First-principles data

SnSi7 [P-4m2, No. 115] by PBEsol (remark: without LO-TO splitting) → highest phonon wavenumber at q = 0 (without LO–TO splitting) 485 cm-1
NbSiC2 [P-4m2] by PBEsol (remark: without LO-TO splitting) → highest phonon wavenumber at q = 0 (without LO–TO splitting) 704 cm-1